Calculated properties

With r2SCAN meta-GGA, we obtain for Ba7 In10 (space group #166) a bulk modulus under hydrostatic loading of 29.5 GPa. With r2SCAN meta-GGA, we obtain for Hf1 Mg2 O6 Sn1 (space group #146) an atomic volume of 11.2 Å3/atom. Calculations on NiHg (space group Pm-3m) with r2SCAN meta-GGA yield a density of states at the Fermi energy including spin-orbit interaction of 0.59 per eV per atom. Calculations on Gd(CO3)F (space group P-62m) with HSE06 hybrid DFT yield a theoretical VBM–CBM gap of 6.49 eV. Calculations on CuC₄ONH₇Cl (space group #12) with r2SCAN+rVV10 yield a nitrogen 2p occupation number per atom of 3.4, an occupied N 2p band center relative to the valence band maximum of -5.08 eV, a hydrogen 1s occupation number per atom of 0.7, an occupied H 1s band center relative to the valence band maximum of -5.54 eV, a copper 3d occupation number per atom of 9.6 and an occupied Cu 3d band center relative to the valence band maximum of -1.51 eV. With r2SCAN+rVV10, we obtain for K2MgS2 (space group Ibam) an electron effective mass m_e* along the c direction of 0.32 mₑ, an electron effective mass along a of 0.33 mₑ and a b-axis electron effective mass of 0.37 mₑ. With r2SCAN meta-GGA, we obtain for In8 Mg3 (space group #12) a single-crystal elastic constant C11 of 56.7 GPa, a single-crystal elastic constant C12 of 38.9 GPa, a single-crystal elastic constant C13 of 40.9 GPa, a single-crystal elastic constant C22 of 54.9 GPa, a single-crystal elastic constant C23 of 38.8 GPa and a single-crystal elastic constant C33 of 55.6 GPa. Calculations on Cs2PuS3 (space group P21/m) with r2SCAN+rVV10 yield a modulus of the Pu atomic spin moment with SO coupling of 3.79 μB and a spin contribution to the total magnetic moment with SOC of 3.86 μB per formula unit. Calculations on Au1 C1 La2 Rh1 (space group #123) with r2SCAN meta-GGA yield an ε_2^inter(3 eV) of 6.1 and an ε_2^inter(5 eV) of 7.6. Calculations on SrIrPdGe2 (space group I-4m2) with r2SCAN meta-GGA yield a ratio of absorption cross-section to particle volume for a small sphere suspended in water at wavelengths of 400 to 700 nm of 21 μm²/μm³ and a ratio of absorption cross-section to particle volume for a small sphere suspended in water at wavelengths of 700 to 1350 nm of 8.2 μm²/μm³. Calculations on K6GeBr8 (space group R-3) with r2SCAN+rVV10 yield a size of the Ge NMR quadrupolar coupling C_Q of 0.956 MHz and a Ge NQR frequency ν_NQR (highest line) of 0.159 MHz. With r2SCAN+U, we obtain for Np1 O8 Ra6 (space group #225) a magnetisation μ_0M of 0.099 T.